Calculated properties

US2O9 (P-1), nitrogen at the oxygen position (NO) (site 1 of 9), 1/18 substitution
functional: PBEsol+U+SOC
theoretical widest gap in the density of states around EF: 2.103 eV
theoretical energy of the lowest unoccupied state relative to the highest occupied state: 0.610 eV

CsCo2P2 (I4/mmm), (100) slab, film 7.3 angstroms in thickness
functional: LDA
net magnetization: 0.10 Bohr magnetons per atom

IrCo6Ni (P-6m2), neutral vacant cobalt site (VCo) (site 1 of 2), 24-atom supercell
functional: HSE06
remark: doubtful: the run may have ended in a false, metastable or unconverged electronic or spin state
electronic DOS in a window of about ±0.4 eV centered on the Fermi energy: 0.308 states/eV per atom
spin polarisation in the vicinity of the Fermi level: -29.48 %
net spin magnetisation per cell: 39.18 μ_B
largest on-site spin moment: 2.204 μ_B

Co3Ni (P-6m2), iron at the cobalt position (FeCo) (next to 9 Co and 3 Ni), doped with 16.7% iron
functional: r²SCAN
electronic DOS in a window of about ±0.4 eV centered on the Fermi energy: 0.748 states/eV per atom
spin polarisation in the vicinity of the Fermi level: -65.78 %
net spin magnetisation per cell: 12.61 μ_B
largest on-site spin moment: 2.700 μ_B

K2ScTlCl6 (R3), strontium at the potassium position (SrK) (site 1 of 2), 1/8 substitution
functional: DSH
theoretical widest gap in the density of states around EF: 5.318 eV
net spin magnetisation per cell: 1 μ_B
largest on-site spin moment: 0.222 μ_B

Ta4WMo5 (P4/mmm)
functional: EAM (force field)
C44: 105.4 GPa
isotropic Poisson ratio (VRH): 0.319
aggregate compressional wave velocity VP: 5.097 km s⁻¹
shear sound speed (polycrystalline): 2.630 km s⁻¹
Debye temperature derived from elastic moduli: 344.1 K

Cd3ZnSTe3 (R3m), (11-20) slab, film 8.8 angstroms in thickness
functional: r²SCAN
theoretical band gap: 1.87 eV

Ba3FeSn2O9 (P-3m1), calcium at the barium position (CaBa) (site 2 of 2), 1/9 substitution
functional: HSE06
net spin magnetisation per cell: 12 μ_B
largest on-site spin moment: 3.758 μ_B

Ir4YBiO12 (C2/m)
functional: LDA
net magnetization: 0.17 Bohr magnetons per atom

Y2ZrP3 (I4/mmm), (100) slab, film 9.7 angstroms in thickness
functional: PBEsol
electronic DOS in a window of about ±0.2 eV centered on the Fermi energy: 0.251 states/eV per atom

Ca2Ru2O7 (I41/amd), selenium at the oxygen position (SeO) (next to 4 Ca), 1/28 substitution
functional: PBEsol
electronic DOS in a window of about ±0.4 eV centered on the Fermi energy: 0.553 states/eV per atom

Ta2WCu (P4/mmm), (110) surface, 4.6 Å film
functional: HSE03
electronic DOS in a window of about ±0.2 eV centered on the Fermi energy: 0.775 states/eV per atom

Mn2VS4 (C2/m)
functional: PBEsol
bulk modulus B0: 83 GPa

Zr3GeO8 (I-42m), arsenic at the germanium position (AsGe), 1/4 substitution
functional: PBEsol
net spin magnetisation per cell: 1 μ_B
largest on-site spin moment: 0.168 μ_B

NaLuSe2 (R-3m), (10-10) slab, film 10.4 angstroms in thickness
functional: PBEsol
vacuum work function: 4.19 eV

Sc2O (P-3m1), (11-20) surface, 4.8 Å film
functional: LDA
electronic DOS in a window of about ±0.2 eV centered on the Fermi energy: 1.250 states/eV per atom

rhombohedral BaTiO3 (R3m), Na substituting for Ti, 1 in 7
functional: r²SCAN
unit-cell edge length a: 5.739 angstrom
c lattice constant: 7.043 angstrom
⟨dNN⟩ (dopant site, 3-fold coordination): 2.251 angstrom
ΔV/V (per-atom volumes): 3.067 %

beta-MgMoO4 (C2/m), Ga substituting for Mg (site 2 of 2), 25% Ga
functional: PBEsol
remark: doubtful: differences from other cells or methods may come from unequal k-meshes, smearings or other settings
largest on-site spin moment: 0.141 μ_B

Hf2Sn (I4/mcm), arsenic at the tin position (AsSn), 1/8 substitution
functional: OFR2
energy of substitution: -1.39 eV

Sc2AsS (R-3m), lanthanum at the scandium position (LaSc), 1/14 substitution
functional: PBEsol
energy of substitution: 0.31 eV

Fr4CuBr3 (Cmmm)
functional: PBEsol
formation energy: -1.18 eV per atom

SrMgPdGe2 (I-4m2)
functional: MACE-MPA-0 (machine-learned potential)
V/N: 21.3 Å³/atom

ZrGe2O6, (10-11) film, approximately 12 Å thick, indexed in the ordered unit cell, with Se on the outermost O sites
functional: HSEsol+SOC
IP: 6.84 eV

LaFeSnN (P4/nmm)
functional: PBEsol
net magnetization: 0.53 Bohr magnetons per atom